Computed values

At the transition-state theory on rev-vdW-DF2//r2SCAN+rVV10 level, the etch step (*NH)SiF2(CH3) + HF(g) + NH3(g) → *NH2 + NH3(g) + SiF3(CH3)(g) (HF breaking the last Si-N back bond, with NH3 as the proton's relay) on α-cristobalite SiO2(101) at a single-silanol coverage of 4.9 groups/nm² (1.63 nm² supercell) (remark: r2SCAN+rVV10 missed its lab check on barriers; a lower path may exist; a proton is already shared or passed in the adsorbed state; the products lie above the transition state) shows a log10 k (k in s⁻¹, reaction from the adsorbed state, 25 °C) of 3.8, a log10 k (k in s⁻¹, reaction from the adsorbed state, 250 °C) of 8.0 and a log10 k (k in s⁻¹, reaction from the adsorbed state, 600 °C) of 10.2.